## LiCrAl6 [P4/mmm]
r²SCAN results
optical reflectivity R at 450 nm: 65 %
optical reflectivity R at 550 nm: 67 %
optical reflectivity R at 633 nm: 66 %
optical reflectivity R at 650 nm: 66 %

## Ag2 Ca3 Cu7 [R3̄m]
r²SCAN results
optical reflectivity R at 450 nm: 54 %
optical reflectivity R at 550 nm: 64 %
optical reflectivity R at 633 nm: 75 %
optical reflectivity R at 650 nm: 78 %

## Ag3 Al4 Ba2 Mg1 [P4̄m2]
r²SCAN results
optical reflectivity R at 450 nm: 47 %
optical reflectivity R at 550 nm: 62 %
optical reflectivity R at 633 nm: 63 %
optical reflectivity R at 650 nm: 65 %

## Ir1 Y1 Zn1 [Pnma]
r²SCAN results
optical reflectivity R at 450 nm: 56 %
optical reflectivity R at 550 nm: 57 %
optical reflectivity R at 633 nm: 57 %
optical reflectivity R at 650 nm: 56 %

## Al2 Ca1 Ga2 Y1 [P3̄m1]
r²SCAN results
optical reflectivity R at 450 nm: 38 %
optical reflectivity R at 550 nm: 49 %
optical reflectivity R at 633 nm: 45 %
optical reflectivity R at 650 nm: 44 %

## CaLaMg4Ir2 [Amm2]
r²SCAN results
optical reflectivity R at 450 nm: 52 %
optical reflectivity R at 550 nm: 49 %
optical reflectivity R at 633 nm: 52 %
optical reflectivity R at 650 nm: 53 %

## C2 Mn6 N1 [P3̄1m]
r²SCAN results
optical reflectivity R at 450 nm: 49 %
optical reflectivity R at 550 nm: 50 %
optical reflectivity R at 633 nm: 54 %
optical reflectivity R at 650 nm: 54 %

## Fr2 Sc1 Te3 [Cmcm]
r²SCAN+rVV10 results
optical reflectivity R at 450 nm: 21 %
optical reflectivity R at 550 nm: 17 %
optical reflectivity R at 633 nm: 22 %
optical reflectivity R at 650 nm: 23 %

## Ga1 Ge1 La1 [P3m1]
r²SCAN results
optical reflectivity R at 450 nm: 47 %
optical reflectivity R at 550 nm: 47 %
optical reflectivity R at 633 nm: 47 %
optical reflectivity R at 650 nm: 47 %

## Ba1 In1 Mg1 Pt2 [I4̄m2]
r²SCAN results
optical reflectivity R at 450 nm: 44 %
optical reflectivity R at 550 nm: 44 %
optical reflectivity R at 633 nm: 56 %
optical reflectivity R at 650 nm: 55 %

## ordered LaIn₀.₅Ga₀.₅ [Fm3̄m]
r²SCAN results
optical reflectivity R at 450 nm: 59 %
optical reflectivity R at 550 nm: 63 %
optical reflectivity R at 633 nm: 58 %
optical reflectivity R at 650 nm: 57 %

## NiAu5Zn6 [Immm]
r²SCAN results
optical reflectivity R at 450 nm: 62 %
optical reflectivity R at 550 nm: 58 %
optical reflectivity R at 633 nm: 70 %
optical reflectivity R at 650 nm: 72 %

## Ba2Pt3AgGe4 [P-4m2]
r²SCAN results
optical reflectivity R at 450 nm: 47 %
optical reflectivity R at 550 nm: 51 %
optical reflectivity R at 633 nm: 63 %
optical reflectivity R at 650 nm: 64 %

## Ag1 Al7 Ca2 [P4̄m2]
r²SCAN results
optical reflectivity R at 450 nm: 66 %
optical reflectivity R at 550 nm: 61 %
optical reflectivity R at 633 nm: 58 %
optical reflectivity R at 650 nm: 58 %

## P2 Sc3 Te1 [P3̄m1]
r²SCAN results
optical reflectivity R at 450 nm: 38 %
optical reflectivity R at 550 nm: 34 %
optical reflectivity R at 633 nm: 31 %
optical reflectivity R at 650 nm: 31 %

## Mg3 Sc1 [P6₃/mmc]
r²SCAN results
optical reflectivity R at 450 nm: 52 %
optical reflectivity R at 550 nm: 59 %
optical reflectivity R at 633 nm: 66 %
optical reflectivity R at 650 nm: 66 %